DFT results

We ran B3LYP-D4/C-PCM with 12 explicit outer waters on [Ni(HPO4)(H2O)5](aq) (octahedral, triplet, ligand bound by 1 phosphoryl O, protonated at phosphoryl O; ligand, in any protonation state: phosphate) and found that its d_av(Ni–O_phosphoryl) is 2.090 Å, its average Ni–OH₂ bond length is 2.113 Å, its number of hydrogen bonds accepted from the solute by outer-shell water molecules is 9 and its number of H-bonds accepted by the solute from the outer waters is 9.